Simulation summary

formula	space group	method	volume [Å³/atom]
rhombohedral LaAgC2O6	R3	r2SCAN	12.3